Simulation summary

At the PBE0 level, a vacancy–vacancy defect pair (VO–VO) in theta-Al2O3 shows a binding energy (positive if they attract) (v_O(0) + v_O(+2) → v_O–v_O(+2)) of 0.32 eV, a binding energy (positive if they attract) (v_O(0) + v_O(0) → v_O–v_O(0)) of 0.09 eV and a binding energy (positive if they attract) (v_O(-1) + v_O(0) → v_O–v_O(-1)) of 0.23 eV.

According to HSE, a vacancy of O next to interstitial H in rhombohedral LaAlO3 (R-3c) has a binding energy (positive if they attract) (Fermi level at the valence band's top) of -0.13 eV.